Computed values

We ran DFT-LDA on a neutral Fe-on-Mn antisite in MnFe (space group Pm-3m) (32-atom cell) and found that its N(E) within ~0.4 eV of EF is 1.404 states/eV per atom, its electron spin polarization in an energy window around EF is 43.92 %, its total magnetization of the cell is 46.99 Bohr magnetons and its largest local spin magnetic moment μ_spin is 1.988 Bohr magnetons.
We ran DFT (PBE) on tetragonal Hf2TiN3 (space group I4/mmm, no. 139) and found that its V/N is 11.2 Å^3/atom.